Task: estimate the HSE06 ΔSCF on r2SCAN+rVV10 geometries result for a surface Hf atom (bonded to 6 O, and to N of the adsorbate; 0.9 Å below the adsorbate-free surface's top heavy atom) beside the adsorbed product of the step O-H* + O-Hf(NEtMe)3* → (O)2Hf(NEtMe)2* + HNEtMe (earlier: Hf(NEtMe)4 binds at O-H and loses NEtMe as HNEtMe) on hydroxylated (001) surface of monoclinic HfO2 with 7.6 bridging OH groups per nm² (surface concentration Γ = 0.95 nm⁻²) (remark: its lab check passed, but had no case like this; the product may have lower forms; less sure for a transition metal in a compound).
Answer: EB(Hf 4f7/2) − EB(substrate Hf 4f7/2) -0.04 eV